According to r2SCAN+rVV10, Bi₃InS₆ (P2₁/m) has an effective mass of electrons of 0.51 m0.
According to r2SCAN+U, ThPaV2O8 (I-4) has an energy above hull (E_hull) of 72 meV atom⁻¹, a crystallographic density D_x of 7.63 g/cm³ and a ΔE_f with SOC of -3.318 eV/atom.
At the r2SCAN+rVV10 level, K2Li2UTe4 (C2/m) shows an enthalpy of formation of -1.22 eV/atom.
According to DFT-r2SCAN, LaNi₂GeP (P4/nmm) has a modulus of the germanium nuclear quadrupole coupling e²Qq/h of 55.8 MHz, a highest pure quadrupole resonance frequency of germanium of 9.30 MHz, an electric field gradient V_zz at P of 1.17 ×10²¹ V/m² and a (V_xx − V_yy)/V_zz at the P site of 0.00.
According to r2SCAN+rVV10, the 121Sb Mössbauer spectrum of Na4Ac3SbS8 (R-3m) has an isomer shift at Sb nuclei (InSb standard) of -8.70 mm/s, a Sb quadrupole coupling constant of 0.68 mm/s, an electric field gradient V_zz at Sb of -1.55 ×10²¹ V/m² and a (V_xx − V_yy)/V_zz at the Sb site of 0.00.
According to DFT-r2SCAN, CeMnSi (P4/nmm) has a plasma frequency of 1.45 eV, an RMS Fermi velocity of 2.34 ×10⁵ m/s, a resistivity–mean free path product (ρλ) of 57.9 ×10⁻¹⁶ Ω m², a lowest free-carrier plasma energy of 1.09 eV, a ħω_p (max) of 1.60 eV and a best-axis ρλ of 48.4 ×10⁻¹⁶ Ω m².
According to DFT-r2SCAN, Ba₂Ca(HPO₄)₂(H₂PO₄)₂ (P2₁/c) has a mean net atomic charge of Ba from Bader analysis of 1.72 e, a mean net atomic charge of Ca from Bader analysis of 1.67 e, a mean net atomic charge of H from Bader analysis of 0.66 e, a mean net atomic charge of P from Bader analysis of 3.87 e and a mean net atomic charge of O from Bader analysis of -1.54 e.
According to r2SCAN+rVV10 shifted to the HSE06 gap, C₂₈H₃₂N₂Si₂ (P1̄) has a n(589 nm) at 51° from the b axis of 1.60, an index of refraction at 589 nm along a principal axis tilted 37° from a of 1.79 and a n(589 nm) at 39° from the b axis of 2.39.
According to DFT-r2SCAN, Y3Ag2Au (P-3m1) has a reflectance at a wavelength of 450 nm of 32 %, a reflectance at a wavelength of 550 nm of 40 %, a reflectance at a wavelength of 633 nm of 53 % and a reflectance at a wavelength of 650 nm of 56 %.
According to DFT-r2SCAN, Y₂ZnIn₃ (P6₃/mmc) has a wavelength of the reflectance dip of 400 nm and a dip reflectance of 50 %.
According to DFT-r2SCAN, Gd₃Co₃Ga (Cmcm) has an electric field gradient V_zz at Ga of 6.13 ×10²¹ V/m², a (V_xx − V_yy)/V_zz at the Ga site of 0.96, a modulus of the gallium nuclear quadrupole coupling e²Qq/h of 25.4 MHz and a highest pure quadrupole resonance frequency of gallium of 14.5 MHz.
At the DFT-r2SCAN level, Y4ZnAl3 (Imm2) shows an average Bader volume of Y of 18.9 Å³, an average Bader volume of Zn of 30.9 Å³ and an average Bader volume of Al of 31.1 Å³.
At the DFT-r2SCAN level, SmDy₂ErN₄ (P2/m) shows a b-axis electron effective mass of 0.17 m0 and an electron effective mass perpendicular to that direction of 0.18 m0.
According to DFT-r2SCAN, Sr2InAl (Amm2) has a closest In–Al contact distance of 2.90 Å, a closest Sr–Al contact distance of 3.45 Å and a closest Sr–In contact distance of 3.45 Å.
According to DFT-r2SCAN, Sc2IrSi (P21/m) has an average imaginary part of the interband relative permittivity (800–2500 nm) of 29.
At the DFT-r2SCAN level, TaW₈Mo₃ (C2/m) shows a shear modulus μ of 144 GPa, a Young's modulus of 372 GPa, a ν of 0.29, a crystallographic density D_x of 16.8 g/cm³, a bulk modulus (K) of 298 GPa and a universal anisotropic index of 0.08.
According to DFT-r2SCAN, HfFeIn₅ (P4/mmm) has a ρλ along the worst axis of 23.6 ×10⁻¹⁶ Ω m².
According to DFT-r2SCAN, C15b Laves phase MgCu₄Sn has a distance between nearest copper atoms of 2.46 Å, a closest Cu–Sn contact distance of 2.90 Å and a closest Mg–Cu contact distance of 2.90 Å.
According to DFT-r2SCAN, LaMgReO6 (P312) has an electric field gradient V_zz at O of -2.45 ×10²¹ V/m², a (V_xx − V_yy)/V_zz at the O site of 0.91, a modulus of the oxygen nuclear quadrupole coupling e²Qq/h of 1.52 MHz and a highest pure quadrupole resonance frequency of oxygen of 0.407 MHz.
According to DFT-r2SCAN, Ti₃V₃Pd₂ (R32) has a computed VBM–CBM gap of 0.00 eV.
According to DFT-r2SCAN, hcp yttrium has a magnetic moment at the Y site of 0.41 Bohr magnetons.
At the DFT-r2SCAN level, Y₂NiRh (Amm2) shows an average Bader volume of Y of 16.3 Å³, an average Bader volume of Ni of 22.7 Å³ and an average Bader volume of Rh of 27.4 Å³.
At the DFT-r2SCAN level, NaAgCl3 (R-3c) shows a Re ε_r at 633 nm wavelength of 0.79 and an imaginary relative permittivity (2nk) at 633 nm of 2.5.
At the DFT-r2SCAN level, YScTeS (R3m) shows a Re ε_r at 633 nm wavelength of 1.9 and an imaginary relative permittivity (2nk) at 633 nm of 12.